Calculated properties

With CHGNet 0.3.0 (machine-learned potential), we obtain for Ti2Sc2O7 (space group Fd-3m) (remark: without LO-TO splitting) an ω_max(Γ) of 766 cm⁻¹.